Calculated properties

orthorhombic Cs$_{2}$InBr$_{2}$Cl$_{3}$ [Fmm2] / DFT (PBEsol) / isotropic aggregate V$_{S}$ 0.980 km s⁻¹ / elastic Debye temperature θ$_{D}$ 98.04 K
orthorhombic ordered K$_{0.5}$Na$_{0.5}$C [Pnma] / DFT (PBEsol) / isotropic aggregate V$_{S}$ 2.700 km s⁻¹ / elastic Debye temperature θ$_{D}$ 337.1 K
Cs2Rb3CuSb2 [R3m] / SevenNet-0 (machine-learned potential) / isotropic aggregate V$_{S}$ 1.336 km s⁻¹ / elastic Debye temperature θ$_{D}$ 127.6 K
Ag3InGa2Se6 [C2/m] / PET-OMAD-S (machine-learned potential) / isotropic aggregate V$_{S}$ 1.770 km s⁻¹ / elastic Debye temperature θ$_{D}$ 217.3 K
Cu3AgZn2Zr2Se8 [C2] / PET-OMat-S (machine-learned potential) / isotropic aggregate V$_{S}$ 1.583 km s⁻¹ / elastic Debye temperature θ$_{D}$ 183.8 K
orthorhombic Cu$_{2}$CdSiS$_{2}$Se$_{2}$ [Fmm2] / DFT (PBEsol) / isotropic aggregate V$_{S}$ 2.347 km s⁻¹ / elastic Debye temperature θ$_{D}$ 287.9 K
triclinic Lu$_{5}$Sc$_{3}$C$_{6}$ [P1] / r2SCAN meta-GGA / isotropic aggregate V$_{S}$ 2.421 km s⁻¹ / elastic Debye temperature θ$_{D}$ 327.4 K
monoclinic Cu$_{2}$In$_{2}$Te$_{3}$S [C2] / PET-OMat-S (machine-learned potential) / isotropic aggregate V$_{S}$ 1.865 km s⁻¹ / elastic Debye temperature θ$_{D}$ 203.4 K
triclinic RbCdInI$_{5}$Br [P1] / DFT (PBEsol) / isotropic aggregate V$_{S}$ 0.961 km s⁻¹ / elastic Debye temperature θ$_{D}$ 91.78 K
cubic V$_{12}$Mo$_{2}$SiGe [Fm-3] / PET-OMAD-S (machine-learned potential) / isotropic aggregate V$_{S}$ 2.636 km s⁻¹ / elastic Debye temperature θ$_{D}$ 373.8 K
tetragonal K$_{2}$YScTe$_{8}$ [P422] / DFT (PBEsol) / isotropic aggregate V$_{S}$ 1.812 km s⁻¹ / elastic Debye temperature θ$_{D}$ 188.7 K
orthorhombic Mg$_{2}$Sc$_{4}$SnSi$_{3}$ [Amm2] / PET-OMat-S (machine-learned potential) / isotropic aggregate V$_{S}$ 3.759 km s⁻¹ / elastic Debye temperature θ$_{D}$ 458.0 K
monoclinic BaScTe$_{3}$ [C2/m] / DFT (PBEsol) / isotropic aggregate V$_{S}$ 1.553 km s⁻¹ / elastic Debye temperature θ$_{D}$ 157.6 K
orthorhombic Be$_{3}$HgTe$_{2}$S$_{2}$ [Cmm2] / MACE-MPA-0 (machine-learned potential) / isotropic aggregate V$_{S}$ 2.341 km s⁻¹ / elastic Debye temperature θ$_{D}$ 280.0 K
tetragonal MnCu$_{4}$S$_{5}$ [I-4] / DFT (PBEsol) / isotropic aggregate V$_{S}$ 2.263 km s⁻¹ / elastic Debye temperature θ$_{D}$ 297.5 K
monoclinic LuScCF$_{2}$ [C2/m] / PET-MAD-S 1.6+D3(BJ) (machine-learned potential) / isotropic aggregate V$_{S}$ 3.041 km s⁻¹ / elastic Debye temperature θ$_{D}$ 428.8 K
Cd2Hg2Zn4Se7S [Pm] / PET-OMAD-S (machine-learned potential) / isotropic aggregate V$_{S}$ 1.804 km s⁻¹ / elastic Debye temperature θ$_{D}$ 206.6 K
orthorhombic Ca$_{3}$Ag$_{6}$Sn$_{5}$Si [Fmm2] / PET-MAD-S 1.6 (machine-learned potential) / isotropic aggregate V$_{S}$ 1.682 km s⁻¹ / elastic Debye temperature θ$_{D}$ 196.4 K
monoclinic Ta$_{4}$TiV$_{3}$Fe$_{4}$ [P2/m] / PET-OMat-S (machine-learned potential) / isotropic aggregate V$_{S}$ 2.530 km s⁻¹ / elastic Debye temperature θ$_{D}$ 349.2 K
monoclinic Ge$_{4}$Sn$_{3}$Si$_{3}$C$_{6}$ [Cm] / PET-MAD-S 1.6 (machine-learned potential) / isotropic aggregate V$_{S}$ 3.781 km s⁻¹ / elastic Debye temperature θ$_{D}$ 504.9 K
Mn4Co8Al2SnSi [C2/m] / MACE-MPA-0 (machine-learned potential) / isotropic aggregate V$_{S}$ 3.432 km s⁻¹ / elastic Debye temperature θ$_{D}$ 497.9 K
monoclinic Ga₂AlInP₃As [Pm] / PET-OMat-S (machine-learned potential) / isotropic aggregate V$_{S}$ 3.131 km s⁻¹ / elastic Debye temperature θ$_{D}$ 364.8 K
monoclinic Cd$_{4}$ZnS$_{3}$Se$_{2}$ [Cm] / DFT (PBEsol) / isotropic aggregate V$_{S}$ 1.911 km s⁻¹ / elastic Debye temperature θ$_{D}$ 219.8 K
orthorhombic Co$_{2}$NiPd$_{2}$Si$_{10}$ [Immm] / PET-OMat-S (machine-learned potential) / isotropic aggregate V$_{S}$ 2.489 km s⁻¹ / elastic Debye temperature θ$_{D}$ 346.6 K
rhombohedral Ta$_{2}$V$_{3}$Mo [R-3m] / PET-OMAD-S (machine-learned potential) / isotropic aggregate V$_{S}$ 2.288 km s⁻¹ / elastic Debye temperature θ$_{D}$ 310.4 K
tetragonal NiPdAuZn$_{3}$ [I4/mmm] / SevenNet-0 (machine-learned potential) (remark: doubtful: it relaxed to a cell whose proportions differ from the given one's by over 8%) / isotropic aggregate V$_{S}$ 1.333 km s⁻¹ / elastic Debye temperature θ$_{D}$ 186.0 K
Zr6AlGaSe2 [Amm2] / r2SCAN meta-GGA / isotropic aggregate V$_{S}$ 2.904 km s⁻¹ / elastic Debye temperature θ$_{D}$ 348.0 K
monoclinic Ag$_{4}$Cu$_{2}$Ni$_{3}$ [Cm] / PET-OMat-S (machine-learned potential) / isotropic aggregate V$_{S}$ 1.828 km s⁻¹ / elastic Debye temperature θ$_{D}$ 254.5 K
Zn2SnGeAs4 [I-4] / DFT (PBEsol) / isotropic aggregate V$_{S}$ 2.542 km s⁻¹ / elastic Debye temperature θ$_{D}$ 292.9 K
orthorhombic BaScAuS$_{3}$ [Cmcm] / DFT (PBEsol) / isotropic aggregate V$_{S}$ 2.343 km s⁻¹ / elastic Debye temperature θ$_{D}$ 278.2 K
monoclinic Cd$_{6}$Te$_{3}$S$_{2}$Se [Cm] / Stillinger-Weber (force field) / isotropic aggregate V$_{S}$ 2.158 km s⁻¹ / elastic Debye temperature θ$_{D}$ 231.1 K
cubic Sc$_{6}$SnGeN [F-43m] / PET-MAD-S 1.6 (machine-learned potential) / isotropic aggregate V$_{S}$ 2.723 km s⁻¹ / elastic Debye temperature θ$_{D}$ 339.2 K